Calculated properties

| crystal | space group | case | functional | remark | result |
|---|---|---|---|---|---|
| Ga₂AlP₂As | Pmm2 | - | r²SCAN | - | calculated widest DOS gap near the Fermi level E_F 1.634 eV; calculated energy separation between the highest filled and lowest empty states 1.634 eV |
| SrIr₂Zn | R-3m | V_{Zn}[0], 32-atom cell | HSE06 | - | D(E) averaged from about 0.4 eV below to about 0.4 eV above E_F 0.561 states/eV per atom |
| Zr₂WMo₃ | R-3m | Ti_{W}, 1 in 4 | r²SCAN | - | cell parameter a 5.351 Å; c-axis lattice parameter 13.29 Å; average distance from the impurity site to the 6 nearest atoms 2.706 Å; change in average atomic volume 0.098 % |
| Nb₈Ni(110) surface | I4/mmm | 20.3 Å film | HSE06 | - | D(E) averaged from about 0.2 eV below to about 0.2 eV above E_F 0.839 states/eV per atom |
| La₅Ru₂Ga | Fmmm | Ca_{La} (site 1 of 3), 1 in 20 | r²SCAN | - | substitution energy 0.34 eV |
| NiCdF6 | R-3 | Ag substituting for Cd, 1 in 4 | PBEsol | doubtful: two programs disagree under PBEsol | reflectance R at λ = 589 nm 16.70 %; refractive index at 589 nm 1.956 |
| V₆CrMo₄In | Imm2 | - | PBEsol | - | bulk modulus B 219 GPa |
| TiMo₂TaSe₈ | Pmm2 | Sb_{Mo} (site 2 of 2), 1 in 8 | MS-PBEl | doubtful: it includes the strain energy of another functional's geometry | substitution energy 2.50 eV |